Computed values

Within r2SCAN ΔSCF on r2SCAN+rVV10 geometries, a C atom (in C5HF6O2; bonded to 3 F and C; C-F 1.34 to 1.35 Å, C-C 1.55 Å) of reacted hexafluoroacetylacetone (enol) (split into C5HF6O2 (on Hf) and H (on O)) on bare monoclinic HfO2(-111) (coverage 0.76 per nm²) (remark: not checked against measurements; other products may be lower) is found to have a C 1s core-level shift with respect to the C atom of gaseous hexafluoroacetylacetone that is bonded to 3 F and C and lies 1.32, 1.34, 1.35 and 1.54 Å from its heavy neighbours of -1.01 eV, an initial-state part of the C 1s shift (relative to C bonded to 3 F and C in gaseous Hhfac, 1.32, 1.34, 1.35 and 1.54 Å from its heavy neighbours) of 0.09 eV and a final-state (screening) part of the C 1s shift (relative to C bonded to 3 F and C in gaseous Hhfac, 1.32, 1.34, 1.35 and 1.54 Å from its heavy neighbours) of -1.10 eV.

Within DD-PBE0 on HSE06 geometries, the Vac$_{\mathrm{In}}$ defect in c-indium(III) oxide (charge 0, spin 1/2, on the In site with 6 O at a mean 2.19 Å, about C2 symmetry, nucleus: In with 6 O at 2.10 to 2.31 Å, 4.47 Å from the atom with the most spin, mean of 2 alike) is found to have a quadrupolar coupling constant C$_{Q}$ of ¹¹⁵In of 183 MHz and a N↑ − N↓ in the atom's Voronoi cell of 0.000 electrons.

Within RPBE//rev-vdW-DF2, TiCl4 adsorbed on Si-terminated C54-TiSi2(111) precovered with 5.9 Cl per nm² (1.36 nm² cell) (remark: the same calculation in rev-vdW-DF2 missed its lab check on clean surfaces; the surface itself rearranges; the layer rearranges into a higher form than its reference, and a lower one may exist) is found to have a surface binding energy of the adsorbate, E$_{b}$ (negative if bound) of 1.49 eV and a ΔΔE_ads vs. clean surface (positive = weaker binding) of 0.82 eV.

Within rev-vdW-DF2//r2SCAN+rVV10, CO$_{2}$ adsorbed at the hydroxylated (111) facet of bixbyite-structured Y$_{2}$O$_{3}$ bearing 3.1 bridging OH groups per nm² (0.52 intact molecules per nm²) (remark: not checked against measurements) is found to have an adsorption energy, negative when adsorption is favourable of -1.47 eV.

Within harmonic transition-state theory on optB88-vdW//rev-vdW-DF2, the fragmentation of surface-bound Al(Me-amd)I into AlI and Me-amd adsorbates on the aluminum/scandium-terminated (111) face of Al$_{3}$Sc (Me-amd: N,N'-dimethylacetamidinate) (remark: the same calculation in rev-vdW-DF2 missed its lab check on barriers; DFT didn't follow the whole path) is found to have a log10 k$_{f}$(200 °C) in s⁻¹ of 5.6, a log10 k$_{f}$(300 °C) in s⁻¹ of 6.5, a log10 k$_{f}$(400 °C) in s⁻¹ of 7.1 and a log10 of the reverse reaction rate per site in s⁻¹ at unit coverages and 300 °C of 10.3.

Rh on Ga's site in InGaZnO4 in P2/m (with its cations ordered, net spin 0 μB at charge +2 and 1 μB at charge +1) was studied in HSE06 (remark: such barriers missed their lab check, and real ones can be far lower), where its Marcus barrier for conduction-band electron capture by the +2 charge state equals 0.38 eV, its classical hole trapping barrier from configuration-coordinate potential energy curves, defect charge +1 before capture equals 0.05 eV and its Marcus-theory energy barrier to hole capture, initial charge +1 equals 0.05 eV.

One NH3 molecule in amorphous Si$_{28}$B$_{6}$P$_{4}$O$_{75}$ (BPSG, 3 B : 2 P : 14 Si) was studied in rev-vdW-DF2 on r2SCAN+rVV10 geometries (remark: not checked against measurements; the glass is a bond-switching model; in some cells a lower path may be missing, or a structure isn't fully relaxed, or the barrier is only a lower bound for its path), where its median diffusion barrier over 5 cells (highest point on the lowest-barrier path through the glass, relative to the lowest-energy site) equals 1.57 eV.

O on C's site next to Si on C's site in 4H-SiC in P63mc (4H polytype, charge 0, C1 symmetry, atom: the defect's O, with 2 Si as neighbours) was studied in PBEsol at r2SCAN's lattice, where its highest single-atom vibrational wavenumber with all other atoms frozen equals 786 cm-1.

Within transition-state theory on ωB97M-V//r2SCAN+rVV10, the reaction N-[C4H8O]* + HfCp(NMe2)3 → N-Hf(C5H5)(NMe2)2* + [C4H8O]NMe2* (HfCp(NMe2)3 = (cyclopentadienyl)tris(dimethylamido)hafnium) at a full inhibitor layer of butanal (bound by butanal → C4H8O*; 0.9 per nm²) on amorphous Si$_{3}$N$_{4}$ surface with 4.3 NH$_{2}$ nm⁻² and 4.3 NH nm⁻² (in-plane cell area 1.16 nm², pressure of the gas 10 Pa) (remark: not checked against measurements; a structure isn't fully relaxed; from a constrained structure, not a true saddle; its edge-sharing tetrahedra may be unusually reactive; one patch of a glass that a learned potential made; the slab has a lower form; with estimated vibrations) is found to have a log k (base 10, k in s⁻¹) for the surface reaction from the adsorbed state at 250 °C of -45.3.

Within rev-vdW-DF2, Al(N(CH3)2)(acac) adsorbed on Al-terminated RuAl(100) (acac: acetylacetonate) is found to have an adsorbate Al–O bond length of 1.85 angstrom, a longest C-O bond length in the adsorbate of 1.50 angstrom, an adsorbate Al–N bond length of 1.93 angstrom and an adsorbate C–N bond length of 1.48 angstrom.

RuI$_{2}$* dissociation to RuI* + I* at the (0001) surface of ruthenium was studied in harmonic transition-state theory on optB88-vdW//rev-vdW-DF2 (remark: the same calculation in rev-vdW-DF2 missed its lab check on barriers; a pose with a barely broken bond is lower), where its log10 of the reverse reaction rate per site in s⁻¹ at unit coverages and 300 °C equals 11.2.

Pca2₁ ZrO$_{2}$ with 18.8% Sb on cation sites, compensated by vacancies on 4.69% of O sites (unstressed, disorder represented by a single Zr$_{26}$Sb$_{6}$O$_{61}$ quasirandom cell) was studied in r2SCAN+rVV10, where its mean Born effective charge on Sb atoms equals 4.29 e, its mean Born effective charge on Zr atoms equals 5.42 e and its mean Born effective charge on O atoms equals -2.73 e.